## the reaction Ru(acac)3(g) + 9 HCOOH(g) → Ru(s) + 24 CO(g) + 39/2 H2(g), acac: acetylacetonate
ωB97M(2) with measured sublimation enthalpies results
remark: the same calculation in ωB97M-V missed its lab check
ΔH_rxn(298 K): 19.39 eV

## reaction MoBr4(g) + N2H4(g) → Mo(s) + N2(g) + 4 HBr(g)
ωB97M-V with measured sublimation enthalpies results
remark: this method missed its lab check
ΔH_rxn(298 K): -1.09 eV